{"formula": "RuO(CH2CHCH2)* on Ru(0001)", "xc": "optB88-vdW//rev-vdW-DF2", "remark": "the same calculation in rev-vdW-DF2 missed its lab check", "energy of formation from Ru(s), CH4(g), H2O(g) and H2(g) [eV]": 2.65}
{"formula": "O_3≡Si• defect near the interface of SiO2 on the polar faces of 4H-SiC", "case": "4.6 Å into the amorphous SiO2 from interface 1, the Si face, (0001), of 4H-SiC against SiO2, total charge 0, reaction: Si• + HF → Si-F + H", "xc": "LC-ωPBE + transition-state theory with a kT/h prefactor", "remark": "one path at one site in one model; the released atom ends up bonded, not free; an end point may not be fully relaxed; more than one step, with one saddle converged; not checked against measurements", "log10 k_−1 (k_−1 in s⁻¹, reverse step, ZPE-corrected) at 125 °C": -40.4, "log10 k_−1 (k_−1 in s⁻¹, reverse step, ZPE-corrected) at 400 °C": -18.4}